Simulation summary

NbSn2S6 (R-3, No. 148)
functional: rVV10
formation energy: -0.67 eV per atom

TiCuB (P-3m1, No. 164)
functional: GGA-PBEsol
formation energy: -0.47 eV per atom

Pt2B (P63/mmc, No. 194)
functional: optPBE-vdW
formation energy: -0.15 eV per atom

CdY2SiO6 (R-3)
functional: SevenNet-l3i5 (machine-learned potential)
formation energy: -2.69 eV per atom

SrMgBr2 (R-3m, No. 166)
functional: HSE06 hybrid DFT
formation energy: -1.44 eV per atom

Mg2ZnCdPt2O8 (Imm2)
functional: mBEEF
formation energy: -1.60 eV per atom

Ag3BiS4 (I-42m)
functional: SevenNet-0 (machine-learned potential)
remark: doubtful: it relaxed to a cell whose proportions differ from the given one's by over 8%
formation energy: -0.03 eV per atom

B3GaN4 (P3m1, No. 156)
functional: MACE-MPA-0 (machine-learned potential)
formation energy: -0.73 eV per atom

alpha-TiPt
functional: optB86b-vdW
formation energy: -0.94 eV per atom

Sn5Si2C (Cmm2)
functional: MS-B86bl
formation energy: 0.42 eV per atom

ZrNi4Au (F-43m)
functional: PET-OMat-S (machine-learned potential)
formation energy: -0.44 eV per atom

BaCa2I4Br2 (C2, No. 5)
functional: r2SCAN meta-GGA
formation energy: -2.20 eV per atom

Mg2Pb4S5Se (Pmm2, No. 25)
functional: MACE-MPA-0 (machine-learned potential)
formation energy: -0.76 eV per atom

Ca2CuZn (R3m, No. 160)
functional: rVV10
formation energy: -0.18 eV per atom

ScCuSTe (C2/m, No. 12)
functional: r2SCAN meta-GGA
formation energy: -1.21 eV per atom

InAl4BP6 (P3m1, No. 156)
functional: r2SCAN meta-GGA
formation energy: -0.46 eV per atom

NbWSi (Fmmm, No. 69)
functional: HSE06 hybrid DFT
formation energy: -0.41 eV per atom

Li5H4F (R-3m, No. 166)
functional: vdW-DF2
formation energy: -1.10 eV per atom

ZnIn2GeN4 (I-42m, No. 121)
functional: WC
remark: doubtful: it includes the strain energy of another functional's geometry
formation energy: -0.09 eV per atom

Ca2LaInN (P4/mmm, No. 123)
functional: MS0
formation energy: -0.80 eV per atom

ZrMo2C (Cmmm, No. 65)
functional: RPA@r2SCAN
formation energy: -0.20 eV per atom

Cs2SrH4 (I4/mmm, No. 139)
functional: WC
formation energy: -0.49 eV per atom

CaIn3Pd4 (Im-3m, No. 229)
functional: PET-OMAD-S (machine-learned potential)
formation energy: -0.60 eV per atom

MgVO3 (Cmcm, No. 63)
functional: DFT-LDA
remark: doubtful: it includes the strain energy of another functional's geometry
formation energy: -2.82 eV per atom

barium orthothiosilicate (Ba2SiS4) (Ama2, No. 40)
functional: HSE06 hybrid DFT
remark: doubtful: it includes the strain energy of another functional's geometry
formation energy: -1.76 eV per atom

NaAlSTe (I212121)
functional: GGA-PBEsol
formation energy: -0.91 eV per atom

CoAuIn3 (P3m1, No. 156)
functional: HSE06 hybrid DFT
remark: doubtful: it includes the strain energy of another functional's geometry
formation energy: 0.04 eV per atom

SrLuPt2Ga2 (P-3m1, No. 164)
functional: HSE06 hybrid DFT
formation energy: -1.06 eV per atom

CsNa2H3 (Immm, No. 71)
functional: DFT-LDA
formation energy: -0.30 eV per atom

ScBr2I (P63/mmc)
functional: PET-OMat-S (machine-learned potential)
formation energy: -1.27 eV per atom

CsBaGaCl6 (P312)
functional: MS-B86bl
formation energy: -1.74 eV per atom

Sr2CaZn2P4 (C2/m, No. 12)
functional: HSE06 hybrid DFT
formation energy: -0.96 eV per atom